{"compound": "P4N6O", "space_group": "Pnnm", "method": "HSE", "computed Eg (direct) [eV]": 6.360}
{"compound": "Ba2GeO2S2", "space_group": "P21/m, #11", "method": "r²SCAN", "computed Eg (direct) [eV]": 3.323}